| formula | case | functional | remark | initial-state O 1s binding-energy shift (relative to its element's mean in the defect-free film) [eV] | initial-state O 1s binding-energy shift (relative to the same atom without the defect) [eV] |
|---|---|---|---|---|---|
| amorphous In-Zn oxide (In:Zn = 1:2) | O atom (bonded to 4 Zn; 3.98 Å from the defect) at interstitial H (charge -1; as H on metal; nearest metals Zn at 1.6 Å, In at 2.2 Å, Zn at 2.4 Å, Zn at 3.1 Å and In at 3.3 Å) | r2SCAN | not checked against measurements; a learned potential made the glass; usually not the lowest form at this charge; without the cell's charged background, about 0.2 eV higher per unit of positive charge; with the core hole its sign may differ | -0.06 | -0.11 |